First-principles data

Within r2SCAN+rVV10, amorphous Ga30Ge14As6Te50 (remark: a learned potential made the glass; its conductivities tend to be high) is found to have a minimum thermal conductivity κ$_{min}$ at 300 K from the Cahill model of 0.32 W m⁻¹ K⁻¹, a κ$_{min}$ (Cahill-Pohl, high-T limit) of 0.33 W m⁻¹ K⁻¹, a longitudinal speed of sound of 2.75 km s⁻¹ and a shear-wave velocity V$_S$ of 1.56 km s⁻¹.